With PBEsol ΔSCF on r2SCAN+rVV10 geometries, we obtain for an N atom (in C3H10HfNO2; bonded to 2 C and Hf) of the adsorbed product of the step O-Hf(NEtMe)2(OH)* + H2O → O-Hf(NEtMe)(OH)2* + HNEtMe (earlier: Hf(NEtMe)4 binds at O-H and loses NEtMe as HNEtMe, then H2O replaces the grafted group's NEtMe with OH, releasing HNEtMe) on OH-terminated α-cristobalite SiO2(101) bearing 4.9 single Si–OH groups per square nanometer (0.61 nm⁻² coverage) (remark: its lab check passed, but had no case like this; the product may have lower forms) a N 1s binding energy (referenced to the vacuum level of the adsorbate-free surface, calibrated to one measured line) of 403.60 eV. Calculations on a surface N atom (bonded to 3 Si, and to Ru of the adsorbate; 1.1 Å below the adsorbate-free surface's top heavy atom) beside the adsorbed product of the step N-H* + Ru(EtCp)2 → N-Ru(EtCp)* + EtCpH on NH2/NH-terminated β-Si3N4(0001) with 6.0 NH2 nm⁻² and 6.0 NH nm⁻² (0.67 nm⁻² coverage) with r2SCAN ΔSCF on r2SCAN+rVV10 geometries (remark: its lab check passed, but had no case like this; the product may have lower forms) yield a N 1s binding energy (referenced to the vacuum level of the adsorbate-free surface, calibrated to one measured line) of 400.92 eV, a N 1s BE shift from the substrate signal of 0.50 eV, a N 1s CLS in the initial-state approximation, relative to the substrate peak of 0.64 eV and a ΔBE_final(N 1s) vs. substrate peak of -0.14 eV. Calculations on a surface N atom (bonded to 5 Ti, and to Ta of the adsorbate; 0.2 Å above the adsorbate-free surface's top heavy atom) beside intact adsorbed Ta(NMe2)5 on bare TiN(100) surface (0.86 nm⁻² coverage) with PBEsol ΔSCF on r2SCAN+rVV10 geometries (remark: its lab check passed, but had no case like this) yield a N 1s core-electron binding energy (CEBE) from E_F on a scale anchored to one measured line of 397.79 eV and a N 1s BE shift from the substrate signal of 0.35 eV. With HSE06 ΔSCF on r2SCAN+rVV10 geometries, we obtain for an N atom (bonded to 2 C and Hf) of intact adsorbed HfCp(NMe2)3 on adsorbate-free Si(100) with buckled Si-Si dimers in a p(2×2) arrangement (0.85 nm⁻² coverage) (remark: its lab check passed, but had no case like this; partly dissociated, with a bond stretched by over 18%) a N 1s binding energy (referenced to the vacuum level of the adsorbate-free surface, calibrated to one measured line) of 403.30 eV.